DFT results

r2SCAN meta-GGA gives an O vacancy near the (11̄00)-oriented 4H-SiC/SiO₂ interface (interface 2, depth 3.2 Å into a-SiO₂, 2 silicon neighbors) (remark: one site in one model; one charge is only metastable; the same calculation in HSE06 missed its lab check) a thermodynamic charge-state transition energy (+1/0) measured from the valence band top of 4H-SiC of -0.85 eV.
r2SCAN meta-GGA gives interstitial hydrogen close to the interface of Al₂O₃ with the (0001) face of 4H-SiC (2.0 Å into the amorphous Al2O3 from interface 1, the Si face, (0001), of 4H-SiC against Al2O3, bonded to 1 O at charge +1, bonded to 2 Al at charge -1) (remark: one site in one model; the same calculation in HSE06 missed its lab check) a thermodynamic charge-state transition energy (+1/-1) measured from the valence band top of 4H-SiC of 1.87 eV.